Calculated properties

formula & symmetry & system & functional & remark & surface energy γ [J m⁻²] & experimental value \\
\hline
TaWN & P31m & (10-10) surface, 9.0 Å film & r2SCAN+D3(BJ)-ATM & - & 2.93 & - \\
AlB2-type YB2 & P6/mmm & (10-11) surface, 11.4 Å film & GGA-PBEsol & - & 1.94 & - \\
TlSe-type TlS (101) & - & thickness t = 7.7 Å & LDA & doubtful: it includes the strain energy of another functional's geometry & 0.48 & - \\
MgY3Pd2CuAl2 & Amm2 & (010) surface, 12.3 Å film & vdW-DF-C09 & doubtful: it includes the strain energy of another functional's geometry & 1.80 & - \\
CdSnZnO3 (010) & P21/m, #11 & thickness t = 6.6 Å & GGA-PBEsol & - & 0.62 & - \\
rhombohedral Ni3Se2 & R32 & (0001) surface, 14.2 Å film & r²SCAN & - & 1.31 & - \\
Ti2Ag3 & P4/nmm & (100) surface, 10.0 Å film & SevenNet-0 (machine-learned potential) & - & 1.20 & - \\
OsTe2 (010) & Pnnm, #58 & thickness t = 12.8 Å & r²SCAN & - & 1.15 & - \\
Sn (110) & Pa-3, #205 & thickness t = 8.5 Å & GGA-PBEsol & doubtful: the cells may differ in a second way, such as a distortion that only some of them made, so their differences needn't come from the stated change & 0.44 & Sn (phase not stated): mean surface energy 0.68 J/m² (at melting point) \\
U2RuC2 (001) & I4/mmm, #139 & thickness t = 18.5 Å & LDA & doubtful & 2.44 & - \\
face-centered cubic Pd (311) & - & thickness t = 8.2 Å & CHGNet 0.3.0 (machine-learned potential) & - & 1.20 & Pd (fcc, Fm-3m): mean surface energy 2.1 J/m² \\
K2CdGeSe4 (001) & I-42m, #121 & thickness t = 13.6 Å & GGA-PBEsol & - & 0.71 & - \\
Ca2Rh (100) & I4/mcm, #140 & thickness t = 10.4 Å & r2SCAN+SOC & - & 0.53 & - \\
PtB (10-10) & P-3m1, #164 & thickness t = 10.6 Å & SevenNet-0 (machine-learned potential) & - & 1.32 & - \\
Sr2RuH6 (110) & Fm-3m, #225 & thickness t = 8.0 Å & LDA & - & 0.93 & - \\
Ni2Cu4Al & R3m & (11-20) surface, 5.1 Å film & r²SCAN & - & 1.80 & - \\
Ta3TiC3Si & Cm & (010) surface, 6.1 Å film & HSE & doubtful: it includes the strain energy of another functional's geometry & 2.68 & - \\
Co2Pd3Ni4 (001) & C2/m, #12 & thickness t = 16.5 Å & GGA-PBEsol & - & 2.29 & - \\
KTlCdSnTe4 (010) & I222, #23 & thickness t = 4.2 Å & MACE-MPA-0 (machine-learned potential) & - & 0.13 & - \\
LaIrNi2 (11-20) & R3m, #160 & thickness t = 4.2 Å & GGA-PBEsol & - & 1.83 & - \\
Co5Pt4Ni4 (100) & I4/m, #87 & thickness t = 9.2 Å & PET-OMat-S (machine-learned potential) & - & 2.21 & - \\
PtNi2Sn4 (10-11) & R-3m, #166 & thickness t = 10.7 Å & r²SCAN & - & 0.98 & - \\
La2Pd2Cu (100) & Immm, #71 & thickness t = 9.1 Å & r²SCAN & - & 1.11 & - \\
Ba3Mg4La (110) & P4/mmm, #123 & thickness t = 8.8 Å & r²SCAN & - & 0.53 & - \\